Computed values

Within ωB97M-V/SMD//B3LYP-D4, the second intermediate in the aqueous cleavage of the Si-O bond of Si(OSiH3)F2-OSiH3 (a cluster model of SiO2) by HF2⁻ (6 further explicit waters, etchant at 1 mol/L, associative path; at this point: adduct) is found to have a WBI(Si–O_leaving) of 0.52, an IAO charge on the central Si atom of 1.94 e and an IAO charge q(O) of the leaving atom of -1.01 e. Within ωB97M-V/SMD//B3LYP-D4, the fourth transition state in the aqueous cleavage of the Si-O bond of SiF3-OSi(OH)3 (a cluster model of SiO2) by OH⁻ (6 further explicit waters, etchant at 1 mol/L, associative path; at this point: 2 H transfers) is found to have a WBI(Si–O_leaving) of 0.55, an IAO charge on the central Si atom of 1.91 e and an IAO charge q(O) of the leaving atom of -1.04 e. Within ωB97M-V/SMD//B3LYP-D4, the first transition state in the aqueous cleavage of the Si-O bond of Si(OH)2F-OH by HF with HCl (3 further explicit waters, etchant at 1 mol/L, its parts already together, associative path; at this point: Si-F forms and H transfer) is found to have a WBI(Si–O_leaving) of 0.69, an IAO charge on the central Si atom of 1.98 e, an IAO charge q(O) of the leaving atom of -0.87 e and a Wiberg bond order (WBO) of the forming silicon–fluorine bond of 0.19. Within ωB97M-V/SMD//B3LYP-D4, SiF3-OSi(OSiH3)3 + H2O + H3PO4 (aq), TS3 of Si-O hydrolysis, SiO2 cluster model (3 further explicit waters, etchant at 1 mol/L, associative path; at this point: 2 H transfers) is found to have a WBI(Si–O_leaving) of 0.45, an IAO charge on the central Si atom of 2.02 e and an IAO charge q(O) of the leaving atom of -0.91 e. the first transition state in the aqueous cleavage of the Si-O bond of Si(CH3)(OH)2-OSiH3 (a cluster model of a low-k organosilicate) by water (6 further explicit waters, in pure water, associative path; at this point: Si-O forms and 2 H transfers) was studied in ωB97M-V/SMD//B3LYP-D4, where its WBI(Si–O_leaving) equals 0.49, its IAO charge on the central Si atom equals 1.76 e, its IAO charge q(O) of the leaving atom equals -1.01 e and its Wiberg bond order (WBO) of the forming silicon–oxygen bond equals 0.50. the fifth transition state in the aqueous cleavage of the Si-O bond of Si(NH2)2(OH)-OSiH3 (a cluster model of silicon oxynitride) by water (helped by NH3) (3 further explicit waters, etchant at 1 mol/L, associative path; at this point: Si-O forms) was studied in ωB97M-V/SMD//B3LYP-D4, where its WBI(Si–O_leaving) equals 0.65, its IAO charge on the central Si atom equals 1.83 e, its IAO charge q(O) of the leaving atom equals -1.02 e and its Wiberg bond order (WBO) of the forming silicon–oxygen bond equals 0.11. Within ωB97M-V/SMD//B3LYP-D4, the second transition state in the aqueous cleavage of the Si-O bond of Si(OSiH3)2(O⁻)-OSiH3 (a cluster model of SiO2 in an alkali) by HF2⁻ (3 further explicit waters, etchant at 1 mol/L, associative path; at this point: Si-O breaks) (remark: continuum solvation is poor at so high a charge) is found to have a WBI(Si–O_leaving) of 0.18, an IAO charge on the central Si atom of 1.94 e and an IAO charge q(O) of the leaving atom of -1.05 e. Within ωB97M-V/SMD//B3LYP-D4, the second intermediate in the aqueous cleavage of the Si-O bond of Si(NH2)2(OH)-OSiH3 (a cluster model of silicon oxynitride) by F⁻ with NH4⁺ (3 further explicit waters, etchant at 1 mol/L, its parts already together, associative path; at this point: adduct) is found to have a WBI(Si–O_leaving) of 0.66, an IAO charge on the central Si atom of 1.84 e and an IAO charge q(O) of the leaving atom of -1.03 e. Within ωB97M-V/SMD//B3LYP-D4, the first transition state in the aqueous cleavage of the Si-O bond of Si(OSiH3)3-OH (a cluster model of SiO2) by water (helped by F⁻) (3 further explicit waters, etchant at 1 mol/L, associative path; at this point: Si-O forms and 2 H transfers) is found to have a WBI(Si–O_leaving) of 0.69, an IAO charge on the central Si atom of 1.85 e, an IAO charge q(O) of the leaving atom of -0.90 e and a Wiberg bond order (WBO) of the forming silicon–oxygen bond of 0.46. Within ωB97M-V/SMD//B3LYP-D4, the first intermediate in the aqueous cleavage of the Si-O bond of Si(OSiH3)F2-OSiH3 (a cluster model of SiO2) by acid hydrolysis with H3O⁺ (1 further explicit water, etchant at 1 mol/L, associative path; at this point: adduct) is found to have a WBI(Si–O_leaving) of 0.74, an IAO charge on the central Si atom of 2.01 e and an IAO charge q(O) of the leaving atom of -1.02 e. the third transition state in the aqueous cleavage of the Si-O bond of Si(NH2)(OH)2-OSiH3 (a cluster model of silicon oxynitride) by two HF (3 further explicit waters, etchant at 1 mol/L, its parts already together, associative path; at this point: 3 H transfers) was studied in ωB97M-V/SMD//B3LYP-D4, where its WBI(Si–O_leaving) equals 0.47, its IAO charge on the central Si atom equals 1.89 e and its IAO charge q(O) of the leaving atom equals -0.92 e. Within ωB97M-V/SMD//B3LYP-D4, the third transition state for Si–O bond cleavage in Si(OSiH3)3-OH (SiO2 cluster model) by NH3 in water (3 further explicit waters, etchant at 1 mol/L, associative path; at this point: H transfer) is found to have a WBI(Si–O_leaving) of 0.56, an IAO charge on the central Si atom of 1.82 e and an IAO charge q(O) of the leaving atom of -0.77 e.